ordered TiPtGe0.5Si0.5 in R3m, No. 160 by r2SCAN -> minimum optical phonon frequency ω_min at the Γ point (imaginary modes negative) 91.72 1/cm, isotropic average of the lattice thermal conductivity tensor at 300 K 22.69 W/m·K, κL perpendicular to c at 300 K 22.86 W/m·K, κph ∥ c at 300 K 22.36 W/m·K, Tr(κL)/3 at 300 K with zero isotopic mass variance 23.23 W/m·K
Cu2CdCl4 in P-42m, No. 111 by PBEsol (remark: doubtful) -> static dielectric constant κ 7.8